Y5GeS4 [I4/m, No. 87]; DFT (r2SCAN); band centre from the Fermi level (filled shells, S 3p): -5.37 eV
SrYNiTe3 [C2/m, No. 12]; r2SCAN+rVV10; band centre from the Fermi level (filled shells, Te 5p): -3.10 eV
CsNiNp2S4 [Cmcm, No. 63]; DFT (r2SCAN); band centre from the Fermi level (filled shells, Np 5f): -0.96 eV; electrons per atom (filled shells, S 3p): 4.6; band centre from the Fermi level (filled shells, S 3p): -3.90 eV
Y4C2BiS [P-6m2, No. 187]; DFT (r2SCAN); band centre from the Fermi level (filled shells, Bi 6p): -2.59 eV; electrons per atom (filled shells, S 3p): 4.7; band centre from the Fermi level (filled shells, S 3p): -4.15 eV
TlCu6S4 [I4/mmm]; DFT (r2SCAN); band centre from the Fermi level (filled shells, S 3p): -4.43 eV
BiCr4Se8 [R-3m, No. 166]; DFT (r2SCAN); band centre from the Fermi level (filled shells, Se 4p): -2.71 eV
Ag2MgInS4 [I-4]; DFT (r2SCAN); band centre from the Fermi level (filled shells, S 3p): -2.47 eV
La4BiSb2P [P2/m, No. 10]; r2SCAN+rVV10; band centre from the Fermi level (filled shells, P 3p): -1.86 eV